First-principles data

When AlAs2Ga5P4 in Pm is calculated with GFN1-xTB (tight binding), the shear modulus (VRH average) is 32.80 GPa, the E_Hill is 84.30 GPa, the Hill-averaged Poisson ratio is 0.285 and the HV (empirical estimate) is 4.952 GPa.

When the MoNbP3Ta(010) surface in Cm (4.9 Å slab) is calculated with r²SCAN, the N(E) within ~0.2 eV of EF is 0.400 states/eV per atom.

We ran BEEF-vdW on Ca3In12Sn in P4/mmm and found that its N(E) within ~0.4 eV of EF is 0.495 states/eV per atom.

When Ge2W in P6_222 is calculated with PET-OMAD-S (machine-learned potential), the mean atomic volume is 14.9 Å³ per atom.

When a neutral Pd vacancy (next to 8 Cu and 4 Pd) in Pd3Cu5 in Cmmm (32-atom cell) is calculated with r2SCAN+D3(BJ), the N(E) within ~0.4 eV of EF is 0.418 states/eV per atom.

We ran HSE on neutral F at an interstitial site (F_i) in GeLi4Mg2Si in Cmm2 (32-atom supercell) and found that its computed widest gap in the density of states around EF is 0.241 eV and its computed energy gap between occupied and unoccupied states is 0.000 eV.

When Pb on the Sn site (Pb_Sn) in GaRu2Sc4Sn in R-3m (1-in-4 replacement) is calculated with GGA-PBEsol, the N(E) within ~0.4 eV of EF is 0.518 states/eV per atom.

When the Ge2LaMgPd2(10-10) surface in P-3m1 (11.2 Å slab) is calculated with GGA-PBEsol, the N(E) within ~0.2 eV of EF is 0.624 states/eV per atom.

When a neutral missing Co atom (v_Co) in CoNi2Pt in I-4m2 (32-atom supercell, elemental reference states) is calculated with PET-OMat-S (machine-learned potential), the ΔEf is 1.36 eV.

When Si on the Al site (Si_Al) (13-fold site) in φ-Al10Mn3 (1-in-20 replacement) is calculated with r²SCAN, the N(E) within ~0.4 eV of EF is 0.387 states/eV per atom, the degree of spin polarisation around EF is -12.23 %, the net spin magnetisation per cell is 10.93 Bohr magnetons and the largest on-site spin moment is 2.120 Bohr magnetons.

When the Al3Co2(10-11) surface in R-3m (4.7 Å slab) is calculated with PBEsol+DMFT, the computed band-gap energy is 0.00 eV.

We ran HSE on Ag3Au in I4/mmm (remark: doubtful) and found that its N(E) within ~0.4 eV of EF is 0.231 states/eV per atom.

When the Cu3Ga2Y(10-10) surface in P6_3/mmc (10.6 Å slab) is calculated with HISS, the N(E) within ~0.2 eV of EF is 0.303 states/eV per atom.

When the B6Sr(110) surface in Pm-3m (8.9 Å slab) is calculated with PBEsol+D3(BJ), the WF is 4.86 eV. As measured, B6Sr (Pm-3m) has a work function of 2.7 eV.

When AgSc4Zr in P4/mmm is calculated with GGA-PBEsol, the mean atomic volume is 22.0 Å³ per atom.

When Pb on the Ga site (Pb_Ga) in GaLa4Sn3 in Pmm2 (1-in-4 replacement) is calculated with DFT-LDA (remark: doubtful: it includes the strain energy of another functional's geometry), the substitution energy E_sub is -0.29 eV.